monoclinic HfPtS3Se [Cm] by rVV10 → V/N 22.2 Å^3/atom
Tl2SBr6 [Fm-3m] by LC-ωPBE → V/N 30.3 Å^3/atom